First-principles data

Formula, Case, Method, Remark, Result
clean p(2×2)-reconstructed Si0.5Ge0.5(100) surface with asymmetric dimers, "C atom (bonded to H, 2 C and Ru; one of 8 alike) of intact adsorbed RuCp2, at a coverage of 0.82/nm²", r2SCAN+rVV10, "one random arrangement of the alloy; partly dissociated, with a bond stretched by over 18%", bond length C-H 1.08 Å; shortest bond length C-C 1.42 Å; longest bond length C-C 1.43 Å; bond length C-Ru 2.25 Å; height above the adsorbate-free surface's top heavy atom 2.6 Å
low-cristobalite SiO2 (101) facet carrying trimethylsilyloxy groups at 2.4/nm² and OH at 2.4/nm², "C atom (in a molecule with no bond to the surface; bonded to 2 H and 2 C; one of 2 alike) of intact adsorbed BuOH, at a coverage of 0.61/nm²", r2SCAN+rVV10, one of several forms of this termination, bond length C-H 1.09 Å; shortest bond length C-C 1.52 Å; longest bond length C-C 1.53 Å; height above the adsorbate-free surface's top heavy atom -0.1 Å
"hydroxylated monoclinic ZrO2(-111), with 4.5 bridging OH per nm²", "C atom (in C7H11NZr; bonded to H, 2 C and Zr; one of 5 alike) of the adsorbed product of the step O-H* + O-Zr(C5H5)(NMe2)2* → (O)2Zr(C5H5)(NMe2)* + HNMe2 (earlier: ZrCp(NMe2)3 binds at O-H and loses NMe2 as HNMe2), coverage 0.75 per nm²", r2SCAN+rVV10, the product may have lower forms, bond length C-H 1.08 Å; shortest bond length C-C 1.41 Å; longest bond length C-C 1.42 Å; bond length C-Zr 2.54 Å; height above the adsorbate-free surface's top heavy atom 2.5 Å
hydroxylated (111)-oriented slab of bixbyite In2O3 with 3.4 bridged OH groups per nm², "C atom (in C9H17N2Zr; bonded to H, 2 C and Zr; one of 5 alike) of the adsorbed product of the step O-H* + ZrCp(NMe2)3 → O-Zr(C5H5)(NMe2)2* + HNMe2, at a coverage of 0.56/nm²", r2SCAN+rVV10, the product may have lower forms, bond length C-H 1.08 Å; shortest bond length C-C 1.41 Å; longest bond length C-C 1.42 Å; bond length C-Zr 2.62 Å; height above the adsorbate-free surface's top heavy atom 4.0 Å
clean TiN(100), "C atom (in C3H10NSi; bonded to 3 H and Si; one of 3 alike) of the adsorbed product of the step SiMe3(NHSiMe3) → SiMe3* + NHSiMe3*, at a coverage of 0.86/nm²", r2SCAN+rVV10, the program warned about the relaxation's electronic state; the product may have lower forms, bond length C-H 1.09 Å; bond length C-Si 1.88 Å; height above the adsorbate-free surface's top heavy atom 5.0 Å
bare Pd(111), "C atom (in C2H5Ga; bonded to 3 H and C) of reacted GaEt3 (split into C2H5Ga (on Pd) and 2 × C2H5 (on Pd)), coverage 0.95 per nm²", r2SCAN+rVV10, other products may be lower, bond length C-H 1.09 Å; bond length C-C 1.53 Å; height above the adsorbate-free surface's top heavy atom 4.1 Å
uncovered (111) face of copper, "C atom (bonded to H, 2 C and Ru; one of 5 alike) of intact adsorbed RuCpEt(CO)2, at a coverage of 1.14/nm²", r2SCAN+rVV10, -, bond length C-H 1.08 Å; shortest bond length C-C 1.42 Å; longest bond length C-C 1.44 Å; bond length C-Ru 2.19 Å; height above the adsorbate-free surface's top heavy atom 4.5 Å
surface-hydroxylated m-HfO2(-111) (2.3 OH_t and 2.3 OH_br per nm²), "C atom (in C6H14O3V; bonded to H, O and 2 C; one of 2 alike) of the adsorbed product of the step O-H* + VO(OiPr)3 → O-VO(OiPr)2* + iPrOH, at a coverage of 0.76/nm²", r2SCAN+rVV10, the product may have lower forms, bond length C-H 1.09 Å; bond length C-O 1.46 Å; bond length C-C 1.51 Å; height above the adsorbate-free surface's top heavy atom 1.4 Å
"(111)-oriented CoSi2 with a bare surface ending in the atomic planes Si, Co, Si", "C atom (bonded to H, 2 C and Zr) of intact adsorbed ZrCp(NMe2)3, at a coverage of 0.91/nm²", r2SCAN+rVV10, "partly dissociated, with a bond stretched by over 18%", bond length C-H 1.09 Å; bond length C-C 1.45 Å; bond length C-Zr 2.47 Å; height above the adsorbate-free surface's top heavy atom 4.3 Å
pristine β-Ga2O3(010), "C atom (bonded to 3 H and Si; C-Si 1.85 Å) of intact adsorbed SiMe2(NMe2)2, at a coverage of 0.73/nm²", r2SCAN+rVV10, "the surface is metastable, as it has a lower form; at best metastable, as a reacted form is lower", bond length C-H 1.09 Å; height above the adsorbate-free surface's top heavy atom 2.8 Å
fluorine-passivated Si(100)-2×1 surface with a single F on every dimer atom, "C atom (bonded to 2 H, C and Al; one of 3 alike) of intact adsorbed AlEt3, at a coverage of 0.85/nm²", r2SCAN+rVV10, "at best metastable, as a reacted form is lower", bond length C-H 1.10 Å; bond length C-C 1.53 Å; bond length C-Al 1.97 Å; height above the adsorbate-free surface's top heavy atom 2.5 Å
clean MgO(100), "C atom (bonded to H, 2 C and Co; one of 5 alike) of intact adsorbed CoCp(CO)2, at a coverage of 0.71/nm²", r2SCAN+rVV10, -, bond length C-H 1.08 Å; shortest bond length C-C 1.40 Å; longest bond length C-C 1.44 Å; bond length C-Co 2.09 Å; height above the adsorbate-free surface's top heavy atom 5.1 Å